DFT results

| formula | system | method | remark | result |
|---|---|---|---|---|
| V_O defect in amorphous In-Ga oxide, In/Ga = 1/5 | Δμ = 0 relative to ½O2, E_F = CBM, sample 8 with 180 atoms | HISS | a learned potential made the glass; not checked against measurements | formation energy of the energetically most favourable site, charge +2 3.53 eV; formation energy of the energetically most favourable site, charge 0 3.28 eV |
| hydrogen interstitial defect in amorphous In-Ga-Zn oxide of metal composition In:Ga:Zn = 2:3:1 | Δμ = 0 relative to ½H2, E_F = CBM, sample 1 with 174 atoms | HSE06 (relaxed in HSE06) | a learned potential made the glass; not checked against measurements | formation energy of the energetically most favourable site, charge +1 -0.81 eV; formation energy at the energetically preferred site for net charge -1, taking only the hydride form for the -1 state 0.87 eV |
| interstitial H in a-InGaZnO4 at a reduced density of 4.75 g/cm³ | Δμ = 0 relative to ½H2, E_F = CBM, sample 2 with 168 atoms | DFT-HSE06 | a learned potential made the glass; not checked against measurements | formation energy of the energetically most favourable site, charge +1 -1.04 eV; formation energy at the energetically preferred site for net charge -1, taking only the hydride form for the -1 state 0.29 eV |
| hydrogen interstitial defect in amorphous In-Ga-Zn oxide of metal composition In:Ga:Zn = 1:2:1 | Δμ = 0 relative to ½H2, E_F = CBM, sample 7 with 171 atoms | DFT-r2SCAN | a learned potential made the glass; not checked against measurements | formation energy of the energetically most favourable site, charge +1 -0.87 eV; formation energy at the energetically preferred site for net charge -1, taking only the hydride form for the -1 state 0.59 eV |
| hydrogen interstitial defect in amorphous In-Ga-Zn oxide of metal composition In:Ga:Zn = 2:1:3 | Δμ = 0 relative to ½H2, E_F = CBM, sample 4 with 162 atoms | DFT-r2SCAN | a learned potential made the glass; not checked against measurements | formation energy of the energetically most favourable site, charge +1 -1.44 eV; formation energy at the energetically preferred site for net charge -1, taking only the hydride form for the -1 state 0.96 eV |
| a-In-Zn-O (In:Zn = 1:1) containing an H_i defect | Δμ = 0 relative to ½H2, E_F = CBM, sample 6 with 162 atoms | HSE06 (relaxed in HSE06) | a learned potential made the glass; not checked against measurements | formation energy of the energetically most favourable site, charge +1 -1.20 eV; formation energy at the energetically preferred site for net charge -1, taking only the hydride form for the -1 state 0.51 eV |
| hydrogen interstitial defect in amorphous In-Ga-Zn oxide of metal composition In:Ga:Zn = 2:1:2 | Δμ = 0 relative to ½H2, E_F = CBM, sample 2 with 161 atoms | DFT-HSE06 | a learned potential made the glass; not checked against measurements | formation energy of the energetically most favourable site, charge +1 -1.36 eV; formation energy at the energetically preferred site for net charge -1, taking only the hydride form for the -1 state 0.71 eV |
| a-In2O3 containing one V_O | Δμ = 0 relative to ½O2, E_F = CBM, sample 3 with 180 atoms | DFT-HSE06 | a learned potential made the glass; not checked against measurements | formation energy of the energetically most favourable site, charge +2 1.35 eV; formation energy of the energetically most favourable site, charge 0 2.38 eV |
| O-site vacancy in amorphous quaternary In–Ga–Zn–O, In:Ga:Zn = 10:1:1 | Δμ = 0 relative to ½O2, E_F = CBM, sample 5 with 177 atoms | DFT-r2SCAN | a learned potential made the glass; not checked against measurements; the neutral vacancy may ionise in a larger cell | formation energy of the energetically most favourable site, charge 0 2.13 eV |
| interstitial H in amorphous Ga-Zn oxide (Ga:Zn = 2:1) | 168-atom sample no. 1, Fermi level at the conduction band minimum, against ½H2 | HSE06 (relaxed in HSE06) | a learned potential made the glass; not checked against measurements | formation energy of the energetically most favourable site, charge +1 -0.20 eV; formation energy at the energetically preferred site for net charge -1, taking only the hydride form for the -1 state -0.06 eV |
| O-site vacancy in amorphous quaternary In–Ga–Zn–O, In:Ga:Zn = 4:1:1 | Δμ = 0 relative to ½O2, E_F = CBM, sample 3 with 174 atoms | DFT-HSE06 | a learned potential made the glass; not checked against measurements | formation energy of the energetically most favourable site, charge +2 1.97 eV; formation energy of the energetically most favourable site, charge 0 2.63 eV |
| amorphous Ga2O3 containing an H_i defect | Δμ = 0 relative to ½H2, E_F = CBM, sample 3 with 180 atoms | DD-PBE0 | a learned potential made the glass; not checked against measurements | formation energy of the energetically most favourable site, charge +1 0.26 eV; formation energy at the energetically preferred site for net charge -1, taking only the hydride form for the -1 state -0.23 eV |
| V_O defect in amorphous Ga-Zn oxide, Ga/Zn = 1/2 | Δμ = 0 relative to ½O2, E_F = CBM, sample 7 with 156 atoms | DD-PBE0 | a learned potential made the glass; not checked against measurements | formation energy of the energetically most favourable site, charge +2 3.98 eV; formation energy of the energetically most favourable site, charge 0 2.92 eV |
| V_O defect in amorphous In-Ga oxide, In/Ga = 2/1 | Δμ = 0 relative to ½O2, E_F = CBM, sample 2 with 180 atoms | DFT-r2SCAN | a learned potential made the glass; not checked against measurements | formation energy of the energetically most favourable site, charge +2 1.71 eV; formation energy of the energetically most favourable site, charge 0 2.90 eV |
| an O vacancy in amorphous In-Ga oxide (In:Ga = 1:1) | 180-atom sample no. 6, Fermi level at the conduction band minimum, against ½O2 | DFT-HSE06 | a learned potential made the glass; not checked against measurements | formation energy of the energetically most favourable site, charge +2 1.93 eV; formation energy of the energetically most favourable site, charge 0 2.65 eV |
| O-site vacancy in amorphous quaternary In–Ga–Zn–O, In:Ga:Zn = 5:1:6 | Δμ = 0 relative to ½O2, E_F = CBM, sample 4 with 162 atoms | DFT-r2SCAN | a learned potential made the glass; not checked against measurements; corrected for the glass's own relaxation | formation energy of the energetically most favourable site, charge +2 1.91 eV |
| an O vacancy in amorphous In-Ga-Zn oxide (In:Ga:Zn = 1:1:2) | 162-atom sample no. 3, Fermi level at the conduction band minimum, against ½O2 | HISS | a learned potential made the glass; not checked against measurements | formation energy of the energetically most favourable site, charge +2 2.80 eV; formation energy of the energetically most favourable site, charge 0 2.84 eV |
| hydrogen interstitial defect in amorphous In-Ga-Zn oxide of metal composition In:Ga:Zn = 1:3:6 | Δμ = 0 relative to ½H2, E_F = CBM, sample 4 with 154 atoms | HISS | a learned potential made the glass; not checked against measurements | formation energy of the energetically most favourable site, charge +1 -0.58 eV; formation energy at the energetically preferred site for net charge -1, taking only the hydride form for the -1 state -0.99 eV |
| interstitial H in amorphous In-Ga-Zn oxide (In:Ga:Zn = 1:4:1) | 174-atom sample no. 2, Fermi level at the conduction band minimum, against ½H2 | DFT-HSE06 | a learned potential made the glass; not checked against measurements | formation energy of the energetically most favourable site, charge +1 -0.53 eV; formation energy at the energetically preferred site for net charge -1, taking only the hydride form for the -1 state 0.57 eV; formation energy of the charge -1 defect at its most stable site as an OH group with two electrons trapped alongside -0.22 eV |
| O-site vacancy in amorphous quaternary In–Ga–Zn–O, In:Ga:Zn = 4:2:3 | Δμ = 0 relative to ½O2, E_F = CBM, sample 1 with 168 atoms | DFT-HSE06 | a learned potential made the glass; not checked against measurements; corrected for the glass's own relaxation | formation energy of the energetically most favourable site, charge +2 1.91 eV |
| a-In-Ga-O (In:Ga = 1:2) containing an H_i defect | Δμ = 0 relative to ½H2, E_F = CBM, sample 3 with 180 atoms | HISS | a learned potential made the glass; not checked against measurements | formation energy of the energetically most favourable site, charge +1 -0.41 eV; formation energy at the energetically preferred site for net charge -1, taking only the hydride form for the -1 state 0.32 eV; formation energy of the charge -1 defect at its most stable site as an OH group with two electrons trapped alongside 0.09 eV |
| a-Ga-Zn-O (Ga:Zn = 1:1) containing an H_i defect | Δμ = 0 relative to ½H2, E_F = CBM, sample 4 with 162 atoms | HISS | a learned potential made the glass; not checked against measurements | formation energy of the energetically most favourable site, charge +1 -0.25 eV; formation energy at the energetically preferred site for net charge -1, taking only the hydride form for the -1 state -0.32 eV |
| hydrogen interstitial defect in amorphous In-Ga-Zn oxide of metal composition In:Ga:Zn = 3:2:1 | Δμ = 0 relative to ½H2, E_F = CBM, sample 1 with 174 atoms | DFT-HSE06 | a learned potential made the glass; not checked against measurements | formation energy of the energetically most favourable site, charge +1 -1.09 eV; formation energy at the energetically preferred site for net charge -1, taking only the hydride form for the -1 state 0.68 eV |